Computed values

According to HSE06, Na8Mo2N4S3O in P1 has a calculated electronic band gap of 3.32 eV.
At the PBEsol+SOC level, a neutral vanadium monovacancy in calcium cobalt vanadium oxide (CaCo3V4O12) in Im-3 (40-atom host supercell) shows an electronic density of states near the Fermi level (within about 0.4 eV) of 0.549 states/eV per atom and a maximum absolute local orbital moment of 0.174 μ_B.
At the vdW-DF-cx level, TaNbRh6 intermetallic in P4/mmm shows a calculated electronic band gap of 0.00 eV.
According to PET-OMat-S (machine-learned potential), LaYIrGa intermetallic in Amm2 has a V/N of 24.4 Å³ per atom.
At the v2-sregTM level, the (100) surface of TaPd8 intermetallic in I4/mmm (12.4-Å-thick slab) shows an electronic density of states near the Fermi level (within about 0.2 eV) of 0.884 states/eV per atom.
At the DD-RSH-CAM level, a Nb-for-Ca substitution in sodalite-type C4A3 (1/8 substitution) shows a calculated largest Eg near the Fermi energy of 3.179 eV, a calculated HOMO-LUMO gap of 3.069 eV, a M_tot per cell of 3 μ_B and a maximum local spin moment of 1.923 μ_B.
At the SG4 level, the (100) surface of ytterbium gold silicide (YbAu2Si2) in I4/mmm (6.4-Å-thick slab) (remark: doubtful: it includes the strain energy of another functional's geometry) shows a specific surface energy of 1.21 J/m².
At the PBEsol+SOC level, lithium osmium chloride (Li2OsCl6) in R-3 shows an electronic density of states near the Fermi level (within about 0.4 eV) of 0.417 states/eV per atom, a maximum local spin moment of 1.042 μ_B and a maximum absolute local orbital moment of 0.334 μ_B.
According to PBEsol, zircon-type yttrium orthoarsenate has an εs of 9.9.
At the PBEsol level, Ag2HgSiS3Te (010) in Cm (11.9-Å-thick slab) shows a conduction band minimum below the vacuum level of 4.65 eV.
At the HISS level, a Ge-for-Sn substitution in scandium silver tin sulfide (ScAgSnS4) in Imma (1/4 substitution) (remark: doubtful) shows a calculated largest Eg near the Fermi energy of 1.206 eV.
According to AM05, the (110) surface of ScAg4 in I4/m (13.8 Å film) has an electronic density of states near the Fermi level (within about 0.2 eV) of 0.555 states/eV per atom.